orthorhombic BaIn2GaSn [Imm2, no. 44] was studied in r2SCAN meta-GGA, where its number of 5p electrons per tin atom in filled states equals 2.9 and its normalized first moment of the occupied Sn 5p projected density of states about E_F equals -2.96 eV. Within r²SCAN+rVV10, monoclinic C5H11ClN4O [P2_1, no. 4] is found to have an average Bader volume of C of 7.4 Å³, an average Bader volume of H of 4.9 Å³, an average Bader volume of O of 16.0 Å³, an average Bader volume of N of 13.1 Å³ and an average Bader volume of Cl of 33.4 Å³. Within r2SCAN meta-GGA, monoclinic Sr2Cu(BO3)2 [C2/m, no. 12] is found to have an elastic tensor component C11 of 64.5 GPa, an elastic tensor component C12 of 57.3 GPa, an elastic tensor component C13 of 41.7 GPa, an elastic tensor component C22 of 318 GPa, an elastic tensor component C23 of 69.8 GPa and an elastic tensor component C33 of 172 GPa. Within r²SCAN+rVV10, triclinic C24H34N4NiS4 [P-1, no. 2] is found to have an enthalpy of formation of -0.07 eV per atom. tetragonal Nd2NiO4 [P4_2/ncm, no. 138] was studied in r²SCAN+U, where its elastic tensor component C11 equals 163 GPa, its elastic tensor component C12 equals 140 GPa, its elastic tensor component C13 equals 113 GPa, its elastic tensor component C33 equals 293 GPa, its elastic tensor component C44 equals 72.7 GPa and its elastic tensor component C66 equals 109 GPa. Within r²SCAN + spin-orbit coupling, orthorhombic yttrium oxytungstate (Y2WO6) [P2_12_12_1, no. 19] is found to have a valence-band spin-splitting energy of 0.00 meV, a spin splitting Δ_CB of 6 meV and a spin-splitting parameter α of the conduction band of 0.09 eV Å. Within r²SCAN+rVV10, triclinic C16H22F4I2N2 [P-1, no. 2] is found to have a number of 5p electrons per iodine atom in filled states of 4.8, an occupied I 5p band center relative to the valence band maximum of -1.59 eV, a number of 2p electrons per fluorine atom in filled states of 5.2 and an occupied F 2p band center relative to the valence band maximum of -6.27 eV. Within r²SCAN+rVV10, triclinic Tl2ZnSnCl6 [P1, no. 1] is found to have a volume per atom of 28.5 Å³/atom. monoclinic CsMoP2O7 [P2_1/c, no. 14] was studied in r²SCAN+U, where its compression modulus equals 60 GPa. orthorhombic Sr4GeSi3 [Pmm2, no. 25] was studied in r2SCAN meta-GGA, where its electronic density of states at the Fermi level N(E_F) equals 0.27 per eV per atom. Within r²SCAN+rVV10, orthorhombic K2GaSb2 [Pnma, no. 62] is found to have an electron effective mass of 0.91 m_e. tetragonal YNb2Fe2 [I4/mmm, no. 139] was studied in r2SCAN meta-GGA, where its interband ε_2 averaged over 800–2500 nm equals 36. rhombohedral Sc2GeTe [R3m, no. 160] was studied in r2SCAN meta-GGA, where its volume per atom equals 23.6 Å³/atom. Within r2SCAN meta-GGA, monoclinic La2Mg3Cu2Al [Cm, no. 8] is found to have an electronic density of states at the Fermi level N(E_F) of 0.64 per eV per atom. Within r2SCAN meta-GGA, monoclinic Li2USnSe4 [P2/m, no. 10] is found to have an electron density-of-states effective mass of 3.5 m_e, a conduction band effective density of states N_c at 300 K of 1.6e+20 per cm³, a separation between the lowest conduction band and the next one of the same spin of 0.17 eV, an E_CBM(opposite spin) − E_CBM of 0.89 eV, a m_h* of 0.77 m_e and a DOS effective mass m*_DOS (holes) of 1.7 m_e. Within r²SCAN+rVV10, struvite (NH4MgPO4·6H2O) is found to have an energy separation ΔE to the next valence band of 0.00 eV. monoclinic YRhF7 [P2_1/c, no. 14] was studied in r2SCAN meta-GGA, where its magnetic moment equals 0.00 Bohr magnetons per atom. monoclinic BaCu6Te6S [P2, no. 3] was studied in r2SCAN meta-GGA, where its ratio of bulk to shear moduli (K/G) equals 2.04, its longitudinal elastic wave velocity (v_l) equals 3.70 km/s, its transverse elastic wave velocity v_t equals 2.02 km/s, its average sound velocity equals 2.25 km/s, its Debye characteristic temperature equals 233 K and its minimum lattice contribution to the thermal conductivity equals 0.52 W/m·K. tetragonal CaRhPN [P4/nmm, no. 129] was studied in r2SCAN meta-GGA, where its unscreened Drude ħω_p equals 3.22 eV, its minimum principal-axis bare plasma energy ħω_p,min equals 2.65 eV, its lowest bulk plasmon energy equals 17.86 eV, its fraction of incident sunlight absorbed by an opaque specimen equals 68 %, its luminous transmittance of a 10 nm thick film equals 64 % and its hyperbolic bandwidth equals 0.00 eV. NbPd2Se3 [P21/m] was studied in r²SCAN+rVV10, where its unscreened Drude ħω_p equals 2.23 eV, its minimum principal-axis bare plasma energy ħω_p,min equals 1.09 eV, its lowest bulk plasmon energy equals 18.83 eV, its fraction of incident sunlight absorbed by an opaque specimen equals 59 %, its luminous transmittance of a 10 nm thick film equals 33 % and its hyperbolic bandwidth equals 0.05 eV. Within r²SCAN+U, orthorhombic Na2NiRhF8 [Cmmm, no. 65] is found to have a number of 3d electrons per nickel atom in filled states of 8.1, an occupied Ni 3d band center relative to the valence band maximum of -2.18 eV, a number of 4d electrons per rhodium atom in filled states of 6.6, an occupied Rh 4d band center relative to the valence band maximum of -3.56 eV, a number of 2p electrons per fluorine atom in filled states of 5.6 and an occupied F 2p band center relative to the valence band maximum of -3.46 eV. Within r2SCAN meta-GGA, cubic Ru2ZrSi [Fm-3m, no. 225] is found to have a number of 4d electrons per ruthenium atom in filled states of 7.5, an occupied Ru 4d band center relative to the valence band maximum of -3.00 eV, a number of 4d electrons per zirconium atom in filled states of 3.0, an occupied Zr 4d band center relative to the valence band maximum of -3.57 eV, a number of 3p electrons per silicon atom in filled states of 2.7 and an occupied Si 3p band center relative to the valence band maximum of -4.65 eV. Ruddlesden-Popper Sr4Fe3O10 was studied in r²SCAN+U, where its reflectance at 450 nm equals 28 %, its reflectance at 550 nm equals 20 %, its reflectance at 633 nm equals 18 % and its reflectance at 650 nm equals 18 %. tetragonal Sc5Au4Ga [P4/mmm, no. 123] was studied in r2SCAN meta-GGA, where its (ρλ)_max (worst transport axis) equals 19.1 ×10⁻¹⁶ Ω m². rhombohedral Sc4PtCu2Al [R-3m, no. 166] was studied in r2SCAN meta-GGA, where its electronic density of states at the Fermi level N(E_F) equals 0.71 per eV per atom. triclinic C10H16N4O2 [P-1, no. 2] was studied in r²SCAN+rVV10, where its nearest-neighbour C–H distance equals 1.08 angstrom, its nearest-neighbour C–N distance equals 1.32 angstrom and its nearest-neighbour C–O distance equals 1.33 angstrom. Within r²SCAN+U, KCo(HCO2)3 [C2/c] is found to have an elastic tensor component C44 of 19.7 GPa, an elastic tensor component C55 of 22.4 GPa, an elastic tensor component C66 of 11.0 GPa, an elastic tensor component C15 of 10.7 GPa, an elastic tensor component C25 of 9.8 GPa and an elastic tensor component C35 of 12.9 GPa. Within r2SCAN meta-GGA, Sc4ZnS2 [Cmcm] is found to have a volume per atom of 19.6 Å³/atom. Within r²SCAN+rVV10, monoclinic LiTlZnTe2 [C2/m, no. 12] is found to have a lithium electric field gradient (V_zz) of -0.033 ×10²¹ V/m², an electric field gradient asymmetry η at the lithium nucleus of 0.66, an unsigned quadrupole coupling constant (QCC) of Li of 0.032 MHz, a Li NQR frequency ν_NQR (highest line) of 0.017 MHz, a thallium electric field gradient (V_zz) of -3.67 ×10²¹ V/m² and an electric field gradient asymmetry η at the thallium nucleus of 0.03. monoclinic Hf2TiPd4P4 [Pm, no. 6] was studied in r2SCAN meta-GGA (remark: metallic, and in good metals electrons carry most of the heat), where its ratio of bulk to shear moduli (K/G) equals 2.25, its longitudinal elastic wave velocity (v_l) equals 5.25 km/s, its transverse elastic wave velocity v_t equals 2.77 km/s, its average sound velocity equals 3.10 km/s, its Debye characteristic temperature equals 366 K and its minimum lattice contribution to the thermal conductivity equals 0.94 W/m·K. orthorhombic Sc3Ni4P4 [Immm, no. 71] was studied in r2SCAN meta-GGA, where its average Bader volume of Sc equals 10.0 Å³, its average Bader volume of Ni equals 11.6 Å³ and its average Bader volume of P equals 17.6 Å³. orthorhombic Y3BiTe [Pnma, no. 62] was studied in r²SCAN+rVV10, where its enthalpy of formation equals -1.08 eV per atom.